Compound & Symmetry & Case & Method & Result \\
\hline
trigonal Hg$_{4}$SSe$_{3}$ & P3m1 & (0001)-plane biaxial strain: +2.4% & r²SCAN & mean atomic volume 29.6 A^3/atom \\
tetragonal In$_{2}$AsP & P-4m2 & (001)-plane biaxial strain: -2.4% & PBEsol & lowest ω$_{opt}$(Γ) (< 0 if imaginary) 52.00 cm⁻¹ \\